DFT results

SnZrO4 [Cmmm] was studied in DD-RSH-CAM with spin-orbit coupling, where its calculated E_g equals 5.19 eV.